Compound	Symmetry	System	Theory	Result
ordered Sr₁.₇₅Ca₀.₂₅N	R3m	-	WC	formation energy per atom -0.89 eV/atom
LaCo2GeSi	I4mm	-	vdW-DF3-opt2	average volume per atom 16.3 Å3/atom
Cd2 S3 Se1 Zn2	Cmm2	+2.4% uniaxial strain along [010]	HSE06 hybrid DFT	theoretical energy band gap 2.22 eV
Br1 Cl1 N1	P1̄	-	HSE06+D3(BJ)	average volume per atom 27.7 Å3/atom
Mg3 O8 Sn3 Zn2	P4mm	-	HSE06 hybrid DFT	average volume per atom 13.1 Å3/atom
Hg2 S3 Se3 Zn4	P3m1	+1% uniaxial strain along [0001]	vdW-DF3-opt2	average volume per atom 23.4 Å3/atom
Pd1 Rh1 V1 W1	Pmmm	-	r2SCAN meta-GGA	polycrystalline transverse sound velocity 3.179 km s⁻¹; θD from elastic constants 435.9 K
Hf1 In2 O6 Zn1	R3	-	MACE-MPA-0 (machine-learned potential)	C44 42.62 GPa; Hill-averaged Poisson ratio 0.343; longitudinal wave velocity of the polycrystalline aggregate 5.305 km s⁻¹; polycrystalline transverse sound velocity 2.593 km s⁻¹; θD from elastic constants 373.2 K
Na2InAlSeS3	P1	-	PET-OMat-S (machine-learned potential)	average volume per atom 26.2 Å3/atom
ScCl3	Pm-3m	-	DFT-LDA	lowest zone-centre optic mode frequency (negative when imaginary) 73.18 cm^-1; average ε∞ 3.768; static refractive index n(0) averaged over directions 1.941; birefringence (ne − no) 0.000
B3 In2 N5	I4̄m2	-	TM	theoretical direct band gap 0.521 eV
Ge1 In2 S5 Sn1	R3m	-	r2SCAN+rVV10	theoretical energy band gap 0.00 eV
Al2 Cu1 Pt1	P6̄m2	-	GGA-PBEsol	formation energy per atom -0.44 eV/atom
Ni3V2O8	Cmce	-	GGA-PBEsol	magnetic moment 0.46 Bohr magnetons per atom
Ge2 Ir1	Pnnm	-	r2SCAN meta-GGA	average volume per atom 17.1 Å3/atom
Ga2 In1 P3	I4̄m2	+3% biaxial strain in the (001) plane	HSEsol	theoretical energy band gap 1.61 eV